formula	space group	method	remark	energy of mixing from SrSb2 and CaSb2 in the P21/m structure [meV/atom]
SrCa₃Sb₈	Cm	AM05	doubtful: it includes the strain energy of another functional's geometry	7.632
Sr₃CaSb₈	Cm	HSE06 hybrid DFT	-	5.100